We ran LAK on r²SCAN geometries on an O atom (of a hydroxyl; neighbours Ga at 2.06 Å (which has 5 O), In at 2.12 Å (5 O), Zn at 2.21 Å (4 O); H at 0.980 Å; 0.98 Å from the defect) at interstitial H (charge -1; as a hydroxyl; nearest metals In at 2.5 Å, Zn at 2.6 Å, Ga at 2.6 Å, In at 2.6 Å and In at 3.0 Å) in amorphous phase of In-Ga-Zn-O with 2:1:1 cation stoichiometry (remark: such values missed their lab check; a learned potential made the glass; it may ionize in a larger cell; metals trap two of the electrons, and in HSE06 such forms are almost never as stable as charge +1; includes a lasting rearrangement of the glass) and found that its oxygen-17 quadrupolar coupling C_Q is -5.38 MHz and its EFG tensor asymmetry is 0.28. We ran r²SCAN-D4//ωB97X-D3(BJ) on the homogeneous gas-phase protolytic reaction between MoO2Br2 and HI producing MoO2BrI and HBr (remark: the same calculation in ωB97M-V missed its lab check on activation energies) and found that its enthalpy of the singlet transition state relative to the separated reactants at 298 K is 44.0 kJ mol⁻¹.